Relaxed structures from a DFT study of Be on Al's site at the Sb core of the 30° Shockley partial in AlSb (F-43m)

They can include metastable forms and reference structures, such as a clean host or a free molecule. Learned potentials proposed many of the starting structures, and made any amorphous part.

The defect in the dipole's cell (Al287BeSb288, charge -3), relaxed in r2SCAN:
576
Lattice="23.3494 -21.4254 1.0394 22.1577 21.4254 -0.9375 0 0 17.4789" pbc="T T T"
Sb 13.61 10.241 -0.396
Al 16.15 11.125 -0.26
Al 31.3 11.169 -0.327
Sb 18.727 6.678 -0.21
Sb 26.314 6.676 -0.178
Al 21.255 7.563 -0.175
Al 28.827 7.57 -0.237
Sb 21.232 10.239 -0.188
Sb 28.797 10.238 -0.239
Al 23.759 11.131 -0.182
Sb 16.18 13.81 -0.232
Al 18.721 14.696 -0.154
Al 26.29 14.704 -0.168
Al 18.788 4.001 -0.139
Al 26.385 4.004 -0.119
Sb 23.766 13.805 -0.141
Sb 18.786 17.373 -0.062
Sb 26.336 17.374 -0.079
Al 16.546 0.434 0.042
Al 24.012 0.435 0.032
Al 21.327 18.279 -0.033
Sb 14.096 -0.508 0.136
Al 14.065 -3.198 0.303
Al 29.265 -3.118 0.254
Sb 31.91 -7.563 0.426
Sb 34.462 -3.908 0.418
Al 11.689 -6.796 0.493
Al 34.442 -6.614 0.526
Sb 11.622 -4.184 0.636
Sb 9.147 -7.612 0.657
Al 6.706 -3.151 0.837
Al 37.024 -3.063 0.911
Sb 6.739 -0.461 1.058
Al 4.287 0.461 1.077
Sb 44.86 -0.463 1.168
Al 42.375 0.451 1.232
Sb 4.617 3.129 1.343
Sb 37.187 -0.401 1.364
Al 7.205 3.96 1.457
Sb 7.246 6.656 1.526
Al 37.576 4.088 1.616
Sb 37.618 6.748 1.654
Al 9.794 7.53 1.715
Sb 12.425 3.03 1.842
Sb 35.068 3.264 1.809
Al 32.586 7.632 1.803
Sb 32.571 10.285 1.829
Al 12.342 11.165 1.764
Sb 14.905 6.661 1.872
Sb 30.094 6.684 1.939
Sb 17.427 10.239 1.937
Al 14.948 3.972 1.957
Al 30.156 4.01 2.005
Sb 22.533 6.678 2.017
Al 17.438 7.557 1.961
Al 25.052 7.57 2.007
Sb 25.025 10.242 1.997
Al 19.961 11.127 1.994
Al 27.545 11.144 1.953
Sb 19.977 13.805 2.033
Sb 27.552 13.811 1.992
Sb 32.736 -0.45 2.121
Sb 20.083 3.115 2.065
Sb 27.651 3.11 2.071
Al 22.599 4.004 2.079
Al 22.508 14.699 2.052
Sb 22.558 17.373 2.144
Al 25.089 18.278 2.121
Sb 10.45 -0.869 2.19
Sb 17.784 -0.459 2.25
Sb 25.301 -0.459 2.222
Al 20.266 0.444 2.224
Al 27.809 0.438 2.183
Al 12.775 0.382 2.27
Sb 20.394 -18.294 2.398
Al 22.92 -17.392 2.368
Sb 22.991 -14.714 2.447
Al 22.987 -6.689 2.449
Sb 22.926 -4.015 2.374
Al 17.873 -3.134 2.385
Al 25.446 -3.13 2.381
Al 17.973 -13.8 2.505
Al 25.524 -13.828 2.464
Sb 17.975 -11.131 2.53
Sb 25.547 -11.148 2.489
Al 28.083 -10.271 2.547
Al 20.492 -10.246 2.484
Sb 20.468 -7.574 2.462
Sb 28.072 -7.589 2.508
Al 15.421 -6.706 2.529
Sb 15.384 -4.039 2.471
Sb 30.561 -4.012 2.482
Al 33.087 -3.075 2.534
Al 12.948 -10.303 2.65
Al 30.604 -6.691 2.586
Be 10.427 -3.319 2.627
Al 35.05 0.725 2.618
Sb 33.165 -11.19 2.697
Sb 12.94 -7.664 2.661
Sb 35.713 -7.558 2.743
Al 7.902 -6.67 2.853
Sb 8.064 -4.027 2.917
Al 38.263 -6.702 2.982
Sb 38.321 -4.021 3.072
Al 40.886 -3.144 3.173
Sb 3.026 -0.463 3.23
Al 8.241 0.331 3.212
Al 0.555 0.456 3.295
Sb 41.136 -0.472 3.403
Al 38.644 0.403 3.505
Sb 8.525 3.014 3.621
Sb 38.797 3.105 3.751
Sb 11.078 6.598 3.924
Al 36.367 7.626 3.863
Al 11.089 3.882 3.975
Al 33.867 4.19 4.006
Sb 33.828 6.827 3.996
Al 13.606 7.543 4.032
Sb 13.612 10.244 3.973
Al 31.313 11.166 4.033
Al 28.833 7.581 4.128
Sb 28.803 10.248 4.126
Al 16.15 11.134 4.111
Sb 16.173 13.82 4.142
Sb 16.27 3.108 4.176
Sb 31.424 3.113 4.177
Al 18.79 4.003 4.23
Al 26.383 4.004 4.249
Sb 18.73 6.68 4.159
Sb 26.32 6.678 4.19
Al 21.257 7.565 4.195
Sb 21.236 10.24 4.18
Al 23.761 11.134 4.185
Sb 23.773 13.807 4.223
Al 18.715 14.7 4.222
Al 26.297 14.711 4.186
Al 31.517 0.417 4.331
Sb 23.874 3.11 4.276
Sb 18.772 17.377 4.322
Sb 26.364 17.38 4.261
Al 21.313 18.28 4.345
Sb 21.531 -0.451 4.422
Sb 29.018 -0.459 4.414
Al 16.489 0.437 4.402
Al 24.032 0.438 4.399
Sb 24.162 -18.291 4.547
Al 21.649 -3.124 4.55
Sb 14.024 -0.481 4.485
Al 19.142 -17.396 4.601
Al 26.711 -17.398 4.572
Al 21.733 -13.822 4.64
Sb 24.257 -7.581 4.645
Al 19.2 -6.686 4.649
Sb 19.143 -4.015 4.58
Sb 26.728 -4.024 4.591
Al 14.052 -3.166 4.627
Al 29.252 -3.122 4.633
Sb 19.212 -14.717 4.675
Sb 26.784 -14.717 4.652
Al 29.336 -13.857 4.741
Sb 29.363 -11.164 4.744
Sb 21.749 -11.144 4.668
Al 24.275 -10.258 4.67
Al 16.716 -10.242 4.726
Sb 16.692 -7.577 4.712
Al 26.786 -6.7 4.677
Sb 11.566 -4.07 4.673
Sb 14.21 -11.148 4.827
Sb 31.915 -7.564 4.795
Al 11.668 -6.702 4.818
Sb 34.479 -3.908 4.783
Al 31.901 -10.264 4.858
Al 34.448 -6.616 4.893
Sb 9.153 -7.606 5.002
Al 6.743 -3.139 5.093
Al 35.109 0.724 5.234
Al 37.063 -3.098 5.261
Sb 6.809 -0.461 5.352
Al 4.341 0.447 5.392
Sb 44.806 -0.461 5.572
Al 42.315 0.448 5.643
Sb 37.42 -0.47 5.717
Sb 4.636 3.118 5.699
Al 7.234 3.922 5.806
Sb 7.258 6.63 5.882
Al 37.603 4.089 5.957
Sb 37.627 6.749 6.025
Sb 35.112 3.241 6.134
Al 9.8 7.522 6.076
Al 12.341 11.165 6.134
Sb 10.296 -0.612 6.186
Sb 12.44 3.037 6.219
Sb 14.91 6.671 6.241
Al 32.581 7.65 6.208
Sb 32.568 10.304 6.213
Al 14.95 3.983 6.328
Al 30.146 4.02 6.343
Sb 30.09 6.694 6.309
Al 17.441 7.563 6.329
Sb 17.432 10.243 6.304
Al 27.542 11.139 6.321
Sb 20.08 3.116 6.437
Sb 27.644 3.113 6.441
Sb 22.532 6.677 6.386
Al 25.052 7.568 6.374
Sb 25.022 10.24 6.366
Al 19.966 11.129 6.362
Sb 19.986 13.805 6.399
Sb 27.541 13.806 6.356
Al 22.517 14.702 6.416
Sb 32.956 -0.39 6.474
Al 22.597 4.002 6.451
Sb 22.581 17.376 6.502
Al 25.116 18.282 6.466
Sb 17.753 -0.451 6.608
Sb 25.27 -0.46 6.613
Al 12.674 0.366 6.631
Al 20.246 0.444 6.588
Al 27.767 0.44 6.584
Al 22.91 -17.393 6.741
Al 17.848 -3.124 6.747
Sb 20.38 -18.296 6.773
Sb 22.988 -14.714 6.818
Al 25.521 -13.824 6.835
Sb 20.465 -7.571 6.839
Al 22.983 -6.689 6.824
Sb 15.349 -4.02 6.818
Sb 22.92 -4.015 6.752
Sb 30.587 -3.99 6.847
Al 25.438 -3.131 6.757
Al 17.978 -13.795 6.874
Sb 17.976 -11.127 6.905
Sb 25.549 -11.143 6.858
Al 28.087 -10.264 6.913
Al 20.492 -10.243 6.858
Sb 28.083 -7.579 6.875
Al 15.413 -6.685 6.896
Al 10.418 -3.15 6.921
Al 33.119 -3.041 6.891
Al 12.934 -10.254 7.013
Sb 12.913 -7.6 6.998
Al 30.617 -6.676 6.953
Sb 33.167 -11.197 7.064
Sb 35.71 -7.559 7.116
Al 7.898 -6.705 7.204
Sb 7.915 -4.053 7.281
Al 38.257 -6.698 7.364
Sb 38.304 -4.015 7.47
Al 40.866 -3.134 7.557
Sb 3.078 -0.459 7.563
Al 8.263 0.329 7.59
Al 0.601 0.454 7.642
Sb 41.048 -0.456 7.827
Al 38.546 0.478 7.965
Sb 8.515 3.02 8.006
Sb 38.782 3.153 8.137
Al 36.362 7.633 8.227
Al 11.079 3.885 8.335
Al 33.865 4.07 8.348
Sb 11.078 6.601 8.294
Sb 13.614 10.246 8.343
Sb 33.852 6.739 8.354
Al 13.605 7.546 8.4
Al 31.303 11.184 8.404
Sb 16.264 3.11 8.547
Sb 31.389 3.141 8.535
Sb 18.729 6.681 8.529
Al 28.828 7.577 8.501
Sb 28.8 10.248 8.497
Al 16.154 11.13 8.479
Sb 16.184 13.813 8.508
Al 31.602 0.477 8.617
Sb 23.871 3.11 8.649
Al 18.784 4.003 8.602
Al 26.383 4.006 8.622
Sb 26.314 6.679 8.562
Al 21.256 7.565 8.565
Sb 21.235 10.241 8.551
Al 23.761 11.134 8.555
Sb 23.771 13.808 8.594
Al 18.725 14.699 8.586
Al 26.295 14.709 8.555
Sb 26.339 17.38 8.639
Sb 29.096 -0.449 8.747
Sb 18.795 17.375 8.679
Al 21.339 18.28 8.705
Sb 21.49 -0.451 8.802
Al 16.455 0.437 8.768
Al 23.996 0.436 8.782
Sb 24.174 -18.293 8.907
Al 26.723 -17.4 8.924
Sb 19.117 -4.008 8.948
Al 21.629 -3.124 8.92
Sb 13.977 -0.462 8.854
Al 19.144 -17.391 8.979
Sb 19.213 -14.712 9.047
Sb 26.79 -14.719 9.014
Al 21.735 -13.821 9.012
Sb 21.755 -11.143 9.037
Al 24.28 -10.256 9.04
Sb 24.264 -7.578 9.013
Al 19.186 -6.681 9.02
Al 26.793 -6.695 9.043
Sb 26.738 -4.017 8.958
Al 14.083 -3.133 9.006
Al 29.266 -3.117 8.995
Al 29.342 -13.861 9.09
Sb 29.365 -11.167 9.105
Al 16.704 -10.238 9.096
Sb 16.673 -7.569 9.082
Sb 14.188 -11.125 9.192
Al 31.902 -10.267 9.223
Sb 31.912 -7.567 9.165
Al 11.661 -6.705 9.19
Sb 11.607 -4.06 9.157
Sb 34.463 -3.91 9.158
Al 34.443 -6.617 9.266
Sb 9.143 -7.59 9.374
Al 6.702 -3.125 9.505
Al 37.025 -3.065 9.652
Sb 6.799 -0.448 9.722
Al 4.33 0.454 9.761
Sb 44.877 -0.464 9.927
Al 42.388 0.447 9.983
Sb 37.188 -0.403 10.108
Sb 4.628 3.126 10.066
Al 7.215 3.961 10.156
Sb 7.251 6.659 10.249
Al 37.577 4.089 10.356
Sb 37.618 6.751 10.393
Al 9.799 7.528 10.443
Sb 35.069 3.265 10.549
Al 32.587 7.644 10.541
Al 12.344 11.166 10.503
Sb 12.431 3.044 10.588
Sb 14.908 6.672 10.611
Sb 32.567 10.302 10.565
Sb 10.279 -0.586 10.67
Al 14.942 3.985 10.698
Al 30.157 4.016 10.744
Sb 30.096 6.692 10.677
Al 17.44 7.563 10.7
Al 25.047 7.566 10.747
Sb 17.431 10.244 10.677
Sb 25.019 10.238 10.737
Al 19.965 11.132 10.733
Al 27.538 11.136 10.692
Sb 27.535 13.803 10.728
Sb 20.069 3.113 10.808
Sb 27.653 3.113 10.81
Al 22.589 3.998 10.821
Sb 22.526 6.673 10.758
Sb 19.986 13.81 10.773
Al 22.519 14.704 10.79
Sb 32.738 -0.45 10.859
Al 27.809 0.44 10.922
Sb 22.578 17.38 10.882
Al 25.113 18.287 10.852
Sb 25.301 -0.458 10.96
Sb 17.689 -0.445 11.002
Al 12.658 0.381 11.029
Al 20.2 0.44 10.97
Sb 20.399 -18.297 11.138
Al 22.925 -17.396 11.105
Sb 22.921 -4.014 11.113
Al 17.84 -3.118 11.129
Al 25.442 -3.13 11.121
Sb 22.996 -14.717 11.186
Al 17.973 -13.798 11.244
Al 25.528 -13.83 11.201
Sb 25.55 -11.15 11.227
Al 20.492 -10.244 11.223
Sb 20.467 -7.572 11.2
Sb 28.074 -7.59 11.243
Al 22.986 -6.688 11.188
Sb 15.338 -4.008 11.211
Sb 30.563 -4.013 11.221
Sb 17.975 -11.128 11.267
Al 28.085 -10.271 11.277
Al 15.402 -6.677 11.272
Al 30.606 -6.692 11.324
Al 33.088 -3.075 11.272
Sb 33.168 -11.191 11.434
Al 12.924 -10.227 11.389
Sb 12.89 -7.561 11.397
Al 10.384 -3.105 11.37
Al 35.051 0.726 11.357
Sb 35.716 -7.558 11.483
Al 7.891 -6.718 11.585
Al 38.266 -6.702 11.722
Sb 7.907 -4.067 11.659
Sb 38.326 -4.021 11.812
Al 40.892 -3.144 11.913
Al 8.211 0.403 11.917
Sb 3.114 -0.454 11.967
Al 0.617 0.449 12.04
Sb 41.141 -0.474 12.148
Al 38.647 0.402 12.246
Sb 8.485 3.07 12.364
Sb 38.801 3.103 12.488
Al 36.362 7.642 12.59
Al 11.063 3.889 12.696
Al 33.867 4.193 12.743
Sb 11.073 6.604 12.667
Sb 33.827 6.832 12.732
Sb 13.612 10.244 12.715
Al 13.603 7.543 12.772
Al 31.313 11.164 12.777
Sb 16.248 3.102 12.92
Sb 31.425 3.115 12.915
Sb 18.721 6.672 12.901
Sb 26.32 6.677 12.929
Al 21.25 7.56 12.936
Al 28.833 7.582 12.868
Sb 21.233 10.237 12.92
Sb 28.801 10.251 12.867
Al 16.15 11.134 12.851
Al 23.759 11.132 12.926
Sb 16.176 13.82 12.882
Al 26.3 14.706 12.934
Sb 23.872 3.109 13.014
Al 18.776 3.993 12.976
Al 26.382 4.003 12.988
Sb 23.773 13.807 12.965
Al 18.719 14.701 12.961
Sb 26.347 17.381 13.019
Sb 21.518 -0.453 13.144
Sb 29.022 -0.459 13.149
Al 24.024 0.436 13.13
Al 31.519 0.418 13.068
Sb 18.782 17.378 13.062
Al 21.326 18.281 13.084
Al 16.384 0.43 13.182
Sb 24.174 -18.294 13.282
Al 19.147 -17.399 13.339
Al 26.721 -17.402 13.297
Sb 19.127 -4.012 13.313
Sb 26.73 -4.027 13.327
Al 21.638 -3.125 13.285
Sb 13.87 -0.469 13.299
Sb 19.216 -14.719 13.411
Sb 26.789 -14.719 13.388
Al 21.737 -13.825 13.377
Sb 21.753 -11.147 13.404
Al 24.279 -10.26 13.407
Sb 16.685 -7.572 13.441
Sb 24.26 -7.583 13.381
Al 19.196 -6.683 13.383
Al 26.789 -6.703 13.413
Al 14.072 -3.136 13.411
Al 29.253 -3.122 13.37
Al 29.336 -13.845 13.461
Sb 29.364 -11.155 13.477
Sb 14.2 -11.125 13.546
Al 16.713 -10.238 13.46
Sb 31.916 -7.563 13.534
Sb 34.48 -3.908 13.522
Al 31.904 -10.262 13.593
Al 11.631 -6.658 13.604
Al 34.45 -6.615 13.632
Sb 11.564 -3.983 13.619
Sb 9.136 -7.602 13.755
Al 6.722 -3.151 13.895
Al 37.064 -3.098 13.999
Al 35.106 0.726 13.971
Sb 6.92 -0.473 14.097
Al 4.424 0.446 14.156
Sb 44.833 -0.46 14.305
Al 42.334 0.448 14.38
Sb 4.635 3.126 14.44
Sb 37.416 -0.47 14.455
Al 7.201 3.995 14.528
Sb 7.248 6.681 14.621
Al 37.603 4.09 14.687
Sb 37.627 6.749 14.748
Al 9.799 7.536 14.816
Sb 35.112 3.242 14.871
Al 32.581 7.647 14.946
Al 12.343 11.168 14.874
Sb 12.385 3.02 14.969
Sb 14.893 6.649 14.985
Sb 30.09 6.693 15.047
Sb 17.425 10.233 15.044
Sb 32.567 10.3 14.955
Al 14.924 3.956 15.073
Al 30.147 4.018 15.081
Sb 22.529 6.673 15.125
Al 17.429 7.549 15.071
Al 25.049 7.563 15.114
Sb 25.017 10.234 15.107
Al 19.961 11.123 15.102
Al 27.537 11.127 15.066
Sb 19.985 13.801 15.139
Sb 27.528 13.793 15.108
Sb 32.955 -0.389 15.213
Sb 20.079 3.112 15.175
Sb 27.645 3.112 15.178
Al 22.596 3.999 15.19
Al 22.517 14.7 15.159
Sb 22.58 17.376 15.249
Al 25.115 18.284 15.231
Sb 17.757 -0.46 15.328
Sb 25.273 -0.463 15.34
Al 20.25 0.44 15.314
Al 27.769 0.438 15.317
Sb 20.387 -18.296 15.511
Al 22.918 -17.396 15.478
Sb 22.922 -4.018 15.481
Al 17.852 -3.132 15.495
Al 25.441 -3.134 15.49
Al 12.625 0.38 15.549
Sb 22.992 -14.717 15.556
Al 17.979 -13.797 15.607
Al 25.525 -13.826 15.572
Sb 17.978 -11.129 15.634
Sb 25.551 -11.145 15.597
Al 20.494 -10.246 15.591
Sb 20.468 -7.575 15.569
Sb 28.083 -7.581 15.614
Al 15.418 -6.699 15.634
Al 22.986 -6.691 15.558
Sb 15.353 -4.034 15.583
Sb 30.587 -3.99 15.585
Al 33.119 -3.04 15.629
Al 12.934 -10.262 15.744
Al 28.088 -10.265 15.652
Sb 12.915 -7.608 15.738
Al 30.617 -6.676 15.692
Sb 33.167 -11.186 15.805
Sb 35.711 -7.556 15.856
Al 7.887 -6.74 15.974
Al 10.406 -3.276 15.967
Al 38.258 -6.697 16.102
Sb 7.877 -4.089 16.07
Sb 38.304 -4.014 16.208
Al 40.867 -3.133 16.292
Sb 3.112 -0.455 16.31
Al 8.015 0.435 16.395
Al 0.623 0.452 16.379
Sb 41.045 -0.454 16.554
Sb 10.384 -0.686 16.664
Al 38.544 0.481 16.698
Sb 8.458 3.087 16.734
Sb 38.781 3.157 16.871
Sb 11.064 6.606 17.039
Al 36.367 7.614 16.955
Al 11.052 3.894 17.085
Al 33.864 4.065 17.087
Sb 33.853 6.734 17.091
Al 13.599 7.54 17.144
Sb 16.268 3.099 17.285
Sb 31.388 3.138 17.274
Al 31.6 0.475 17.356
Sb 23.875 3.108 17.386
Sb 21.512 -0.455 17.521
Sb 29.093 -0.45 17.485
Sb 24.175 -18.293 17.651
Al 19.145 -17.39 17.715
Al 26.721 -17.4 17.672
Al 21.735 -13.821 17.748
Sb 19.138 -4.02 17.68
Sb 26.738 -4.019 17.695
Al 21.645 -3.127 17.654
Sb 19.212 -14.711 17.783
Sb 26.788 -14.719 17.757
Al 29.337 -13.852 17.845
Sb 21.753 -11.143 17.774
Al 16.711 -10.252 17.829
Al 24.279 -10.256 17.778
Sb 16.686 -7.586 17.814
Sb 24.263 -7.579 17.751
Al 19.195 -6.691 17.753
Al 26.793 -6.697 17.782
Sb 14.199 -11.152 17.913
Sb 29.362 -11.16 17.853
Al 31.901 -10.263 17.966
